{"compound": "HfZrTi2Si8 (hafnium zirconium titanium silicide)", "space_group": "Amm2", "method": "PET-OMat-S (machine-learned potential)", "lowest zone-center optical phonon frequency (negative if imaginary) [cm-1]": 139.5}
{"compound": "AlBaSiH", "space_group": "P3m1", "method": "DFT-PBEsol", "lowest zone-center optical phonon frequency (negative if imaginary) [cm-1]": 146.1}